DFT results

Calculations on TaRhCu2Ni2 (space group Imm2) with r2SCAN yield a mean Cu–neighbor distance (6 nearest neighbors) of 2.346 Å.